{"compound": "K2Na(SCN)3", "space_group": "R3", "method": "DFT (r2SCAN)", "remark": "without LO-TO splitting", "highest Γ-point phonon frequency [cm^-1]": 2126}